DFT results

## orthorhombic NaTh (Cmmm, No. 65)
r2SCAN meta-GGA results
remark: doubtful: the cell and its end members may not have kept one structure
mixing energy relative to Th and Na in the Fm-3m structure: 339.6 meV per atom